DFT-r2SCAN predicts that Pt2GaGe3 (platinum gallium germanide) [P-4m2] has a ρ_calc of 10.50 g/cm^3, a ΔE vs. competing phases of 18 meV/atom, a cohesive energy of 4.69 eV per atom and a density of states at the Fermi energy of 0.25 per eV per atom.
DFT-r2SCAN predicts that H5P2Pd12 [P4mm] has a ΔH_f of -0.3 eV per atom.
DFT-r2SCAN gives the (110) face of Mg2ZnAs2 (magnesium zinc arsenide) [I4_1/acd] a γ_surf of 0.6 J/m^2.
r2SCAN+rVV10 predicts that the (013) face of Sm-Bi compound Sm3Bi7 [Immm] has a γ_surf of 0.8 J/m^2.
r2SCAN+rVV10 gives the Na-Al-Sn compound NaAlSn5 [Cmc2_1] a net magnetization of 0.0 Bohr magnetons per atom.
DFT-r2SCAN predicts that the (102) surface of chalcopyrite ZnGeP2 [I-42d] has a γ_surf of 0.9 J/m^2.
DFT-r2SCAN predicts that the Fe-Co-Ni compound Fe4CoNi2 [R-3m] has a computed E_g of 0.0 eV.
DFT-r2SCAN predicts that AgTaO3 (silver tantalum oxide) [R-3c] has a net magnetization of 0.0 Bohr magnetons per atom.
DFT-r2SCAN predicts that the (10-11) face of Co3NiSi4 (cobalt nickel silicide) [R3] (spin-unpolarized) has a γ_surf of 1.7 J/m^2.
r2SCAN+rVV10 predicts that AsInSe2Ta2 [P-6m2] has a ΔH_f of -0.7 eV per atom.
DFT-HSE06 gives SrSmFeO4 (strontium samarium iron oxide) [Aem2] (wavelength: 193) a refractive index n at 193 nm from the HSE06 band structure of 2.10 and a Δn at 193 nm (HSE06 bands) of 0.188.
DFT-r2SCAN gives DyErNi3OP3 [P4/nmm] a modulus of elasticity in shear of 64 GPa and an elastic modulus (E) of 166 GPa.